Calculated properties

When TaMoNbWN4 (Pmm2) (+3% shear strain between [100] and [010]) is calculated with DFT (PBE), the density of states N(E) averaged over approximately EF ± 0.2 eV is 0.403 states/eV per atom, the strain energy is 4.879 meV atom⁻¹ and the stress in shear is 4.962 GPa. We ran DFT (PBEsol) on ScTe (P63/mmc) (+3% [11-20] uniaxial strain, lateral dimensions fixed) and found that its density of states N(E) averaged over approximately EF ± 0.2 eV is 0.539 states/eV per atom, its strain energy is 6.164 meV atom⁻¹ and its stress along the uniaxial loading direction (positive for tension) is 2.731 GPa. When ordered CdSe0.5Te0.5 (R-3m) is calculated with TPSS, the density of states N(E) averaged over approximately EF ± 0.2 eV is 0.290 states/eV per atom and the mean carrier speed at the Fermi energy is 4.293 10⁵ m/s. We ran DFT (PBE) on TiBiSc2O6 (R32) (remark: doubtful) and found that its density of states N(E) averaged over approximately EF ± 0.2 eV is 0.272 states/eV per atom and its spin polarization near EF is 21.06 %. We ran DFT-LDA on HfN (P63/mmc) and found that its density of states N(E) averaged over approximately EF ± 0.2 eV is 0.254 states/eV per atom. We ran DFT (PBEsol) on ZrTi3Si3Ge (Pm) (+0.75% biaxial strain parallel to (010)) and found that its density of states N(E) averaged over approximately EF ± 0.2 eV is 0.312 states/eV per atom, its strain energy is 1.468 meV atom⁻¹ and its average in-plane stress (tensile positive) is 1.968 GPa. We ran DFT (PBE) on Ag5CuSn2 (Pmm2) (+1.5% uniaxial strain along [100], other dimensions held) and found that its density of states N(E) averaged over approximately EF ± 0.2 eV is 0.290 states/eV per atom, its strain energy is 1.450 meV atom⁻¹ and its stress along the uniaxial loading direction (positive for tension) is 1.711 GPa. When Zr2Ti2VN5 (R-3m) (+0.8% biaxial strain parallel to (0001)) is calculated with DFT (PBE), the density of states N(E) averaged over approximately EF ± 0.2 eV is 0.509 states/eV per atom, the strain energy is 2.134 meV atom⁻¹ and the average in-plane stress (tensile positive) is 3.560 GPa.